r2SCAN+rVV10 and r2SCAN gives ordered Ba0.25Sr0.25Ca0.5S in Imma a hole polaron mass of 1.4 m_e.
r2SCAN predicts that ordered CuBSe0.5S1.5 in C2 has a hole polaron mass of 0.69 m_e.
r2SCAN predicts that CuGaSeS in Cc has a hole polaron mass of 0.56 m_e.
r2SCAN predicts that Sc2VO4(AsO4) in I-4m2 has a hole polaron mass of 15 m_e.